compound & system & theory & remark & log₁₀ of the uptake selectivity ratio, Ru(0001) over hydroxylated Si$_{3}$N$_{4}$, at 150 °C & log₁₀ of the uptake selectivity ratio, Ru(0001) over hydroxylated Si$_{3}$N$_{4}$, at 250 °C & log₁₀ of the uptake selectivity ratio, Ru(0001) over hydroxylated Si$_{3}$N$_{4}$, at 350 °C \\
\hline
bare Ru(0001) versus β-Si3N4(0001) with 6.0 OH and 6.0 NH per nm² & initial uptake of tris(acetylacetonato)ruthenium with no inhibitor, precursor at 10 Pa & transition-state theory on rev-vdW-DF2//r²SCAN+rVV10 (no better than guessing on published processes) & this method missed its lab check on sticking probabilities; first steps on ideal surfaces, not a film's selectivity; the slab has a lower form; this approach missed its lab check on selectivity; uptake on Ru(0001) may be too high; uptake on hydroxylated Si3N4 may be too high & 12.8 & 11.9 & 11.2 \\